DFT results

r²SCAN predicts that ScIn2NpO8 [Cmmm] has a Bader volume averaged over Sc sites of 8.7 Å³, a Bader volume averaged over In sites of 11.8 Å³, a Bader volume averaged over Np sites of 13.2 Å³ and a Bader volume averaged over O sites of 14.0 Å³.
r2SCAN+rVV10 predicts that PdSO4 [Cc] has a Bader volume averaged over Pd sites of 18.8 Å³, a Bader volume averaged over S sites of 3.6 Å³ and a Bader volume averaged over O sites of 14.4 Å³.
r²SCAN predicts that MgHfPdIn [F-43m] has a Bader volume averaged over Mg sites of 5.9 Å³, a Bader volume averaged over Hf sites of 16.2 Å³, a Bader volume averaged over Pd sites of 26.9 Å³ and a Bader volume averaged over In sites of 27.0 Å³.
r²SCAN predicts that Sr2Cu3GaGe4 [P-4m2] has a Bader volume averaged over Sr sites of 17.9 Å³, a Bader volume averaged over Cu sites of 16.1 Å³, a Bader volume averaged over Ga sites of 17.5 Å³ and a Bader volume averaged over Ge sites of 21.8 Å³.
r2SCAN+rVV10 gives CsK2AcI6 [R3] a Bader volume averaged over Cs sites of 41.4 Å³, a Bader volume averaged over K sites of 22.9 Å³, a Bader volume averaged over Ac sites of 27.5 Å³ and a Bader volume averaged over I sites of 60.7 Å³.
r²SCAN predicts that Ca3Pd4Sn4 [Immm] has a Bader volume averaged over Ca sites of 14.6 Å³, a Bader volume averaged over Pd sites of 25.1 Å³ and a Bader volume averaged over Sn sites of 27.7 Å³.
r2SCAN+rVV10 gives Bi2Se2S [Pnma] a Bader volume averaged over Bi sites of 23.9 Å³, a Bader volume averaged over Se sites of 30.1 Å³ and a Bader volume averaged over S sites of 27.3 Å³.
r²SCAN predicts that Hf2IrIn [P4/mmm] has a Bader volume averaged over Hf sites of 15.1 Å³, a Bader volume averaged over Ir sites of 22.4 Å³ and a Bader volume averaged over In sites of 24.8 Å³.